When Al0.25Ga0.75N/In0.0625Ga0.9375N on Al0.75Ga0.25N(0001) is calculated with HSE06 + spin-orbit coupling, the CBM of the second layer relative to the first layer is -0.517 eV, the theoretical E<sub>g</sub>(first layer) is 3.836 eV and the theoretical E<sub>g</sub>(second layer) is 3.001 eV.

When Si0.28125Ge0.71875/Si0.03125Ge0.96875 on Ge(001) is calculated with HSE06 + spin-orbit coupling, the CBM of the second layer relative to the first layer is 0.110 eV, the VBM of the first layer relative to the second layer is -0.151 eV, the theoretical E<sub>g</sub>(first layer) is 0.774 eV and the theoretical E<sub>g</sub>(second layer) is 0.733 eV.

When the sodium tantalate/LaAl<sub>0.5</sub>In<sub>0.5</sub>O<sub>3</sub> heterojunction grown on LaGaO<sub>3</sub>(001) is calculated with a dielectric-dependent hybrid + spin-orbit coupling (remark: this method failed a lab check: barrier for electrons), the CBM of the second layer relative to the first layer is 2.283 eV.

We ran HSE06 + spin-orbit coupling on the aluminum arsenide/In<sub>0.5</sub>Ga<sub>0.5</sub>As<sub>0.3125</sub>P<sub>0.6875</sub> heterojunction grown on AlAs(001) and found that its CBM of the second layer relative to the first layer is -0.114 eV, its VBM of the first layer relative to the second layer is -0.351 eV, its theoretical E<sub>g</sub>(first layer) is 1.992 eV and its theoretical E<sub>g</sub>(second layer) is 1.527 eV.